First-principles data

orthorhombic CuSr2SbP (Cmc21) was studied in r2SCAN+rVV10, where its worst-axis resistivity scaling figure of merit ρ0 × λ equals 689 ×10⁻¹⁶ Ω m².
Within DFT-r2SCAN, Sc4FeIn (C2/c) is found to have a worst-axis resistivity scaling figure of merit ρ0 × λ of 31.9 ×10⁻¹⁶ Ω m² and a current spin polarisation P of -33 %.
IrTeSe4 (C2/m) was studied in r2SCAN+rVV10, where its worst-axis resistivity scaling figure of merit ρ0 × λ equals 29.6 ×10⁻¹⁶ Ω m².
Ca2PtAu3Sn4 (P-4m2) was studied in DFT-r2SCAN, where its worst-axis resistivity scaling figure of merit ρ0 × λ equals 20.0 ×10⁻¹⁶ Ω m².
tetragonal Pd4YSr2Ge3 (P-4m2) was studied in DFT-r2SCAN, where its worst-axis resistivity scaling figure of merit ρ0 × λ equals 47.5 ×10⁻¹⁶ Ω m².
Within DFT-r2SCAN, orthorhombic Ir5MoHf6 (Cmmm) is found to have a worst-axis resistivity scaling figure of merit ρ0 × λ of 13.2 ×10⁻¹⁶ Ω m².
monoclinic InCuLa4 (C2/c) was studied in DFT-r2SCAN, where its worst-axis resistivity scaling figure of merit ρ0 × λ equals 39.9 ×10⁻¹⁶ Ω m².
hexagonal Rh6BaB4 (P6/mmm) was studied in DFT-r2SCAN, where its worst-axis resistivity scaling figure of merit ρ0 × λ equals 25.4 ×10⁻¹⁶ Ω m².
monoclinic Cu3SrSb2 (C2/m) was studied in DFT-r2SCAN, where its worst-axis resistivity scaling figure of merit ρ0 × λ equals 67.2 ×10⁻¹⁶ Ω m².
Within DFT-r2SCAN, orthorhombic Ru4Ta3 (Pnma) is found to have a worst-axis resistivity scaling figure of merit ρ0 × λ of 46.1 ×10⁻¹⁶ Ω m².
tetragonal Cu4PtPd15 (P4/mmm) was studied in DFT-r2SCAN, where its worst-axis resistivity scaling figure of merit ρ0 × λ equals 10.2 ×10⁻¹⁶ Ω m² and its current spin polarisation P equals 21 %.
orthorhombic ordered LaGa2.5Al1.5 (Ibam) was studied in DFT-r2SCAN, where its worst-axis resistivity scaling figure of merit ρ0 × λ equals 30.9 ×10⁻¹⁶ Ω m².
rhombohedral GaNiGe (R-3m) was studied in DFT-r2SCAN, where its worst-axis resistivity scaling figure of merit ρ0 × λ equals 10.9 ×10⁻¹⁶ Ω m².
Within DFT-r2SCAN, orthorhombic Ni2CoSc3 (Cmmm) is found to have a worst-axis resistivity scaling figure of merit ρ0 × λ of 11.6 ×10⁻¹⁶ Ω m² and a current spin polarisation P of 48 %.
rhombohedral FeCoN2 (R3m) was studied in DFT-r2SCAN, where its worst-axis resistivity scaling figure of merit ρ0 × λ equals 18.9 ×10⁻¹⁶ Ω m².
rhombohedral ZnCo4Ge2 (R-3m) was studied in DFT-r2SCAN, where its worst-axis resistivity scaling figure of merit ρ0 × λ equals 14.2 ×10⁻¹⁶ Ω m².
Within DFT-r2SCAN, tetragonal Ag2Mg2Sr (I4/mmm) is found to have a worst-axis resistivity scaling figure of merit ρ0 × λ of 15.0 ×10⁻¹⁶ Ω m².
monoclinic NpAuPb2O8 (C2/m) was studied in DFT-r2SCAN, where its worst-axis resistivity scaling figure of merit ρ0 × λ equals 249 ×10⁻¹⁶ Ω m² and its current spin polarisation P equals -4 %.
Within DFT-r2SCAN, tetragonal Al2Ga2Ba (I4/mmm) is found to have a worst-axis resistivity scaling figure of merit ρ0 × λ of 30.3 ×10⁻¹⁶ Ω m².
Within DFT-r2SCAN, Ti6FeZn2 (P-62m) is found to have a worst-axis resistivity scaling figure of merit ρ0 × λ of 35.6 ×10⁻¹⁶ Ω m².
orthorhombic Sn2AgBa (Cmcm) was studied in DFT-r2SCAN, where its worst-axis resistivity scaling figure of merit ρ0 × λ equals 85.5 ×10⁻¹⁶ Ω m².
Within DFT-r2SCAN, Sc3RuGa3Ge2 (P-62m) is found to have a worst-axis resistivity scaling figure of merit ρ0 × λ of 48.6 ×10⁻¹⁶ Ω m².
Within DFT-r2SCAN, tetragonal AlPt9Ta2 (P4/mmm) is found to have a worst-axis resistivity scaling figure of merit ρ0 × λ of 43.9 ×10⁻¹⁶ Ω m².
Sc8CTe4S3 (R-3m) was studied in DFT-r2SCAN, where its worst-axis resistivity scaling figure of merit ρ0 × λ equals 90.4 ×10⁻¹⁶ Ω m².